First-principles data

NiAs-type NbS, uniaxial strain ε = -1.5% along [112̄0] by rMGGAC => DOS within ~0.2 eV of E_F 0.642 states/eV per atom, mean magnitude of the group velocity on the Fermi surface 5.669 10⁵ m/s
BeNi₂Si (P4/mmm) by RPA@PBEsol (remark: doubtful: it includes the strain energy of another functional's geometry) => ΔE_f -0.37 eV per atom
BiPSr₂Zn (P2₁/m) by HSE06 => theoretical E_g 0.82 eV
LiNbO3-type O₃TiZn by r2SCAN => average volume per atom 10.3 Å³ per atom
Hf₃In₃IrPd (P6̄) by r2SCAN => mass per unit volume 12.29 g/cm3, mean nearest-neighbour distance 2.796 Å, lattice parameter a 7.427 Å, unit-cell parameter c 3.332 Å, average Hf-site bond length (12 nearest neighbors) 3.054 Å
GeOTi₃ (Pm3̄m) by PBEsol => average volume per atom 13.3 Å³ per atom
Br₂ClHTl₄ (P2/m) by r2SCAN => average volume per atom 31.7 Å³ per atom
Al₇As₂PSb₄ (R3m) by PBEsol+D3 => theoretical E_g^dir 0.391 eV